DFT results

We ran scalar-relativistic r2SCAN on the scandium–silver neutral-atom pair in isolation (b = 0 trajectory on the lowest electronic state found, as a function of relative translational energy) (remark: not checked against measurements) and found that its minimum approach distance at an energy of 1 eV is 1.930 Å, its minimum approach distance at an energy of 3 eV is 1.796 Å, its minimum approach distance at an energy of 10 eV is 1.569 Å, its minimum approach distance at an energy of 30 eV is 1.326 Å, its minimum approach distance at an energy of 100 eV is 1.049 Å and its minimum approach distance at an energy of 300 eV is 0.815 Å.
We ran scalar-relativistic r2SCAN on the hydrogen–zinc neutral-atom pair in isolation (b = 0 trajectory on the lowest electronic state found, as a function of relative translational energy) (remark: not checked against measurements) and found that its minimum approach distance at an energy of 1 eV is 1.132 Å, its minimum approach distance at an energy of 3 eV is 1.024 Å, its minimum approach distance at an energy of 10 eV is 0.840 Å, its minimum approach distance at an energy of 30 eV is 0.635 Å, its minimum approach distance at an energy of 100 eV is 0.4279 Å and its minimum approach distance at an energy of 300 eV is 0.2841 Å.
When the nickel–platinum neutral-atom pair in isolation (b = 0 trajectory on the lowest electronic state found, as a function of relative translational energy) is calculated with scalar-relativistic CCSD(T) (remark: not checked against measurements; lacks spin-orbit coupling, which matters here; less sure, as one determinant describes the pair poorly), the minimum approach distance at an energy of 1 eV is 1.746 Å, the minimum approach distance at an energy of 3 eV is 1.677 Å and the minimum approach distance at an energy of 10 eV is 1.531 Å.
We ran scalar-relativistic MP2 on the lutetium–bismuth neutral-atom pair in isolation (b = 0 trajectory on the lowest electronic state found, as a function of relative translational energy) (remark: not checked against measurements; lacks spin-orbit coupling, which matters here) and found that its minimum approach distance at an energy of 1 eV is 2.113 Å, its minimum approach distance at an energy of 3 eV is 2.019 Å, its minimum approach distance at an energy of 10 eV is 1.826 Å, its minimum approach distance at an energy of 30 eV is 1.583 Å and its minimum approach distance at an energy of 100 eV is 1.290 Å.
We ran scalar-relativistic PBE0 on the phosphorus–xenon neutral-atom pair in isolation (b = 0 trajectory on the lowest electronic state found, as a function of relative translational energy) (remark: not checked against measurements) and found that its minimum approach distance at an energy of 1000 eV is 0.576 Å and its minimum approach distance at an energy of 3000 eV is 0.3856 Å.
We ran scalar-relativistic MP2 on the sulfur–tellurium neutral-atom pair in isolation (b = 0 trajectory on the lowest electronic state found, as a function of relative translational energy) (remark: not checked against measurements) and found that its minimum approach distance at an energy of 1 eV is 1.774 Å, its minimum approach distance at an energy of 3 eV is 1.712 Å, its minimum approach distance at an energy of 10 eV is 1.576 Å, its minimum approach distance at an energy of 30 eV is 1.378 Å, its minimum approach distance at an energy of 100 eV is 1.092 Å and its minimum approach distance at an energy of 300 eV is 0.824 Å.
We ran scalar-relativistic MP2 on an isolated pair of neutral Ru and Ag atoms (lowest electronic state found, head-on collision, by centre-of-mass energy) (remark: not checked against measurements; less sure, as one determinant describes the pair poorly) and found that its minimum approach distance at an energy of 3000 eV is 0.4983 Å.
We ran scalar-relativistic PBE0 on a pair of neutral H atoms in vacuum (b = 0 trajectory on the lowest electronic state found, as a function of relative translational energy) (remark: not checked against measurements) and found that its minimum approach distance at an energy of 1 eV is 0.3959 Å, its minimum approach distance at an energy of 3 eV is 0.3617 Å, its minimum approach distance at an energy of 10 eV is 0.2871 Å, its minimum approach distance at an energy of 30 eV is 0.1928 Å and its minimum approach distance at an energy of 100 eV is 0.0966 Å.
We ran scalar-relativistic MP2 on an isolated pair of neutral N and Rh atoms (lowest electronic state found, head-on collision, by centre-of-mass energy) (remark: not checked against measurements; far from CCSD(T), as second order isn't enough) and found that its minimum approach distance at an energy of 1 eV is 1.251 Å and its minimum approach distance at an energy of 3 eV is 1.216 Å.
We ran scalar-relativistic CCSD(T) on the hydrogen–iodine neutral-atom pair in isolation (b = 0 trajectory on the lowest electronic state found, as a function of relative translational energy) (remark: not checked against measurements) and found that its minimum approach distance at an energy of 1000 eV is 0.2083 Å and its minimum approach distance at an energy of 3000 eV is 0.1112 Å.
We ran scalar-relativistic CCSD(T) on the beryllium–bismuth neutral-atom pair in isolation (b = 0 trajectory on the lowest electronic state found, as a function of relative translational energy) (remark: not checked against measurements) and found that its minimum approach distance at an energy of 300 eV is 0.629 Å and its minimum approach distance at an energy of 1000 eV is 0.4107 Å.
We ran scalar-relativistic MP2 on the oxygen–chlorine neutral-atom pair in isolation (b = 0 trajectory on the lowest electronic state found, as a function of relative translational energy) (remark: not checked against measurements) and found that its minimum approach distance at an energy of 1000 eV is 0.3364 Å and its minimum approach distance at an energy of 3000 eV is 0.2049 Å.
We ran scalar-relativistic LDA on the vanadium–tantalum neutral-atom pair in isolation (b = 0 trajectory on the lowest electronic state found, as a function of relative translational energy) (remark: not checked against measurements) and found that its minimum approach distance at an energy of 300 eV is 0.829 Å, its minimum approach distance at an energy of 1000 eV is 0.621 Å and its minimum approach distance at an energy of 3000 eV is 0.4468 Å.
We ran scalar-relativistic CCSD(T) on the phosphorus–tantalum neutral-atom pair in isolation (b = 0 trajectory on the lowest electronic state found, as a function of relative translational energy) (remark: not checked against measurements; lacks spin-orbit coupling, which matters here) and found that its minimum approach distance at an energy of 1 eV is 1.692 Å, its minimum approach distance at an energy of 3 eV is 1.639 Å, its minimum approach distance at an energy of 10 eV is 1.511 Å, its minimum approach distance at an energy of 30 eV is 1.309 Å and its minimum approach distance at an energy of 300 eV is 0.804 Å.
We ran scalar-relativistic LDA on the aluminum–ruthenium neutral-atom pair in isolation (b = 0 trajectory on the lowest electronic state found, as a function of relative translational energy) (remark: not checked against measurements) and found that its minimum approach distance at an energy of 1000 eV is 0.513 Å and its minimum approach distance at an energy of 3000 eV is 0.3444 Å.
We ran scalar-relativistic ωB97M-V on the cesium–gold neutral-atom pair in isolation (b = 0 trajectory on the lowest electronic state found, as a function of relative translational energy) (remark: not checked against measurements) and found that its minimum approach distance at an energy of 1 eV is 2.152 Å, its minimum approach distance at an energy of 3 eV is 2.030 Å, its minimum approach distance at an energy of 10 eV is 1.813 Å, its minimum approach distance at an energy of 30 eV is 1.568 Å, its minimum approach distance at an energy of 100 eV is 1.286 Å and its minimum approach distance at an energy of 300 eV is 1.039 Å.